Computed values

| crystal | case | functional | remark | result |
|---|---|---|---|---|
| wurtzite GaN doped with 50% In on the cation sites | zero stress, single Ga24In24N48 SQS, monodomain state | DFT (PBEsol) | the same calculation in r2SCAN+rVV10 missed its lab check; the gap is narrow, which makes responses unsure | piezoelectric strain constant d33 5.3 pm/V; piezoelectric strain constant d31 -2.6 pm/V; piezoelectric strain constant d15 -5.4 pm/V; piezoelectric strain coefficient d33,f of a laterally clamped film, along c 3.55 pm/V |
| gaseous Hf(vinyl)Cl3 | name: trichloro(vinyl)hafnium | binary-encounter-Bethe (BEB) theory on Hartree-Fock orbitals with an ωB97M-V threshold | not checked against measurements; Hartree-Fock's electronic state may differ from DFT's | maximum of the total ionization cross section σ_ion(E) for electron collisions 17.0 Å²; electron kinetic energy at the ionisation cross-section peak (E_peak) 72 eV |
| clean, atomically smooth (100) surface of body-centered cubic molybdenum | (1×1) slab | LAK + Boltzmann transport | the same calculation in r2SCAN missed its lab check; the bare face reconstructs in a wider cell | degree of diffuse electron scattering, 1 - p (0 when purely specular) 0.780; resistivity increase due to surface scattering times film thickness, per surface, for thick films 10.48 μΩ cm nm; diffuse fraction (1 − p) for the unrelaxed atomic positions, 0 for mirror-like reflection 0.702; slope of film resistivity versus inverse thickness per surface, thick-film limit, if surface scattering were fully diffuse 13.44 μΩ cm nm |
| splitting of Sc(C2H4)I2* into ScI2* + C2H4* on the mixed aluminum/scandium-terminated Al3Sc(111) surface | - | harmonic transition-state theory on optB88-vdW//rev-vdW-DF2 | the same calculation in rev-vdW-DF2 missed its lab check on barriers | log10 of the rate constant of the forward reaction in s⁻¹ at 200 °C 8.8; log10 of the rate constant of the forward reaction in s⁻¹ at 300 °C 9.8; log10 of the rate constant of the forward reaction in s⁻¹ at 400 °C 10.5; log10 k_b (s⁻¹ per site, unit coverages) at 300 °C 10.9 |
| polar Pca2₁ phase of Hf0.5Zr0.5O2 with 3.12 cat.% Ca and compensating vacancies on 1.56% of O sites | Zr16Hf15CaO63 SQS (one configuration), (111) film strained biaxially by +3%, collective polarization reversal with role reversal of polar and spacer layers | r²SCAN+rVV10 | not checked against measurements | polarisation switching barrier 56.4 meV per formula unit; ΔE between final and initial polarization states, E_final − E_initial, with dopants kept on their original sites 7.4 meV per formula unit; spontaneous polarisation along c, taken as half the switched charge 40.7 μC/cm²; out-of-plane P_s 22.8 μC/cm² |
| CHCCHCHCHC/Pt(111) adsorption system | - | optB88-vdW//rev-vdW-DF2 | the same calculation in rev-vdW-DF2 missed its lab check | E_form using CH4 gas and H2 gas as references 6.10 eV |
| hydroxylated monoclinic ZrO2(-111), with 4.5 bridging OH per nm² | reaction O-H* + butanal → O-(butanal·H)*, 1.33 nm² cell, gas at 10 Pa | transition-state theory on r²SCAN+rVV10 | this method missed its lab check on sticking probabilities; includes a rearrangement of the surface | log10 of the pre-exponential factor for the reaction from the adsorbed state in s⁻¹ at 250 °C 11.8; log10 of the first-order rate constant for reaction of the adsorbed species, in s⁻¹, at 250 °C 6.4 |
| reaction Ni(CH3N(CH3)CH2CHN(CH3)CH3)Cl2* → NiCl2* + CH3N(CH3)CH2CHN(CH3)CH3* on Ni-terminated δ-Ni2Si(100) (axes b < a < c) | - | rev-vdW-DF2 | this method missed its lab check; the barrier may be far too high, as the path may not begin at the reactant's lowest pose | barrier height from the adsorbed reactant to the transition state 0.50 eV |
| gas-phase reaction SnCl3(NHiPr) → SnHCl3 + HN=CMe2 | - | transition-state theory on CCSD(T)//PBE0-D3(BJ) | not checked against measurements | log10 k∞ (s⁻¹) at 200 °C -11.1; log10 k∞ (s⁻¹) at 300 °C -6.9; log10 k∞ (s⁻¹) at 400 °C -3.8 |
| hfac ligand transfer from SiHOC(CF3)(CHC(CF3)(O))* to the Ir(211) surface to give SiH* | hfac: hexafluoroacetylacetonate | optB88-vdW//rev-vdW-DF2 | not checked against measurements | reaction energy relative to isolated adsorbed species, without coadsorbate interactions -0.49 eV |
| the gas-phase reaction Bi(NMe2)3 → Bi(NMe2)2 + NMe2 | - | PBE0-D3(BJ) | not checked against measurements | ΔH_diss(298 K) of the bond 179.0 kJ/mol; ΔS of reaction at T = 298 K and p = 1 bar 202 J/(mol K) |
| a regular O atom near the interface of amorphous HfO2 on amorphous InGa3Zn2O8 | 5.8 Å into the amorphous HfO2 from interface 1, total charge +1, reaction: O-H → H on another O, sought towards the channel's middle | DFT (r2SCAN) | one path at one site in one model; not checked against measurements | backward barrier 0.36 eV |